CCSD(T)//ωB97X-D3(BJ) gives gaseous ZrMeF (name: fluoro(methyl)zirconium) (remark: not checked against measurements; a ground state's spin is unsure) a vertical ionization potential of 6.91 eV, an AIE of 6.64 eV, a VEA of 0.96 eV and an electron affinity (adiabatic) of 1.03 eV.

r2SCAN meta-GGA gives an O atom (bonded to 1 Ga and 2 Zn; 3.39 Å from the defect) at interstitial H (charge -1; as a hydroxyl; nearest metals In at 2.5 Å, Ga at 2.5 Å, Ga at 2.6 Å, Zn at 2.6 Å and In at 3.1 Å) in reduced-density amorphous InGaZnO4 (ρ = 5.53 g cm⁻³) (remark: such values missed their lab check; a learned potential made the glass; metals trap two of the electrons, and in HSE06 such forms are almost never as stable as charge +1; includes a lasting rearrangement of the glass) a ¹⁷O QCC (C_Q) of 5.99 MHz and an asymmetry ηQ of the quadrupole coupling tensor of 0.03.

scalar-relativistic r2SCAN gives an isolated pair of neutral Cr and Nb atoms (lowest electronic state found, spin-unrestricted) a S² expectation value at an internuclear distance of 0.6 Å of 0.75, a S² expectation value at an internuclear distance of 0.7 Å of 0.76, a S² expectation value at an internuclear distance of 0.8 Å of 0.76, a S² expectation value at an internuclear distance of 0.9 Å of 0.75, a S² expectation value at an internuclear distance of 1 Å of 0.75 and a S² expectation value at an internuclear distance of 1.1 Å of 0.75.

r2SCAN meta-GGA predicts that Ir [Fm-3m] (in shear on (001) along [100], other stresses relaxed) (remark: past the first instability in r2SCAN) has a stored elastic energy under 12.2% shear deformation of 162.7 meV/atom, a stored elastic energy under 14% shear deformation of 202.4 meV/atom, a stored elastic energy under 15.8% shear deformation of 241.3 meV/atom and a stored elastic energy under 17.5% shear deformation of 278.0 meV/atom.